compound & space group & system & functional & remark & result \\
\hline
Ti5Mo3N4 & Pmm2 & - & TM & - & electronic density of states near the Fermi level (within about 0.4 eV) 0.647 states/eV per atom \\
Si8C7Ge & Pmm2 & B substituting for C (site 2 of 5), 1 in 14 & r2SCAN+D3(BJ)-ATM & - & electronic density of states near the Fermi level (within about 0.4 eV) 0.023 states/eV per atom \\
LiBa3Ru2O9 & P-3m1 & neutral Li interstitial, 30-atom cell & DFT (LDA) & - & electronic density of states near the Fermi level (within about 0.4 eV) 0.579 states/eV per atom \\
Co4SnSb12 & Im-3 & - & optB88-vdW & - & electronic density of states near the Fermi level (within about 0.4 eV) 0.386 states/eV per atom \\
PuOsB4 & Cmmm, no. 65 & osmium-site copper (Cu_Os), on 1 of 4 sublattice sites & DFT-PBEsol & not the ground state & electronic density of states near the Fermi level (within about 0.4 eV) 0.877 states/eV per atom; spin polarization near EF 77.48 %; cell spin magnetic moment 17.91 μ_B; maximum site-projected spin moment 4.175 μ_B \\
In2AlTe4 & I-42m, no. 121 & neutral tellurium monovacancy (V_Te), 28-atom supercell & DFT-HSE06 & - & electronic density of states near the Fermi level (within about 0.4 eV) 0.212 states/eV per atom \\
CoNiSi4 & Pmmn, no. 59 & cobalt-site ruthenium (Ru_Co), on 1 of 4 sublattice sites & DFT-PBEsol & - & electronic density of states near the Fermi level (within about 0.4 eV) 0.240 states/eV per atom \\
Ba8Pt3Pd2 & C2/m, no. 12 & - & r2SCAN+rVV10 & - & electronic density of states near the Fermi level (within about 0.4 eV) 0.501 states/eV per atom \\
CaIrFeGe2 & I-4m2, no. 119 & iron-site zinc (Zn_Fe), on 1 of 5 sublattice sites & DFT-PBEsol & - & electronic density of states near the Fermi level (within about 0.4 eV) 0.626 states/eV per atom; cell spin magnetic moment 0.000 μ_B; maximum site-projected spin moment 0.000 μ_B \\
MnFeSi2 & P4/mmm, no. 123 & - & DFT (LDA) & - & electronic density of states near the Fermi level (within about 0.4 eV) 0.719 states/eV per atom \\
In3NPSb & Cm, no. 8 & neutral antimony monovacancy (V_Sb) (site 2 of 2), 36-atom supercell & OFR2 & - & electronic density of states near the Fermi level (within about 0.4 eV) 0.167 states/eV per atom \\
Ti6Ga2C & P4/mmm, no. 123 & neutral titanium monovacancy (V_Ti) (12-fold site), 36-atom supercell & DFT-r2SCAN & - & electronic density of states near the Fermi level (within about 0.4 eV) 0.905 states/eV per atom \\